Computed values

| Formula | System | Method | Remark | Mean Cl-Cu ICOHP for added Cl bonded to 2 Cu [eV] | ICOBI-derived mean bond order of Cl–Cu bonds formed by added Cl having 2 Cu in the first coordination shell |
|---|---|---|---|---|---|
| Cu2O(111) (initially clean) + 14.5 HCl(ads) per nm² | 1.24 nm² surface cell | r2SCAN+rVV10 | a rebuilt layer, which a real surface needn't reach; from a provisional projection | -1.81 | 0.27 |